HSE06-D3(BJ)//r2SCAN+rVV10 with a ωB97M-V cluster correction run on (100) silicon with a 2×1 dimer reconstruction and every dimer atom singly F-terminated, etch step (*Si)2(*SiF)Si• + CH2F2(g) → (*Si)2(*SiF)SiF + CH2F(g) (the dangling bond taking F from CH2F2), in-plane cell area of 1.18 nm² (remark: not checked against measurements) finished: adsorption energy before reaction (negative if bound) = -0.37 eV, reaction energy (from the separated reactants to the separated products) = -0.51 eV, reaction energy (from the separated reactants to the adsorbed products, before desorption) = -0.83 eV, desorption energy of the gaseous product = 0.32 eV
rev-vdW-DF2//r2SCAN+rVV10 run on α-cristobalite SiO2(101) with an F coverage of 4.9 nm⁻², etch step (*O)SiF3 + H(g) → *O• + SiHF3(g) (H• breaking the last Si-O back bond, from the Si side; once the site has reacted with 2 HF), cell area 1.63 nm² (remark: not checked against measurements) finished: adsorption energy before reaction (negative if bound) = -0.03 eV, reaction energy (from the separated reactants to the separated products) = 1.66 eV, reaction energy (from the separated reactants to the adsorbed products, before desorption) = 1.32 eV, desorption energy of the gaseous product = 0.34 eV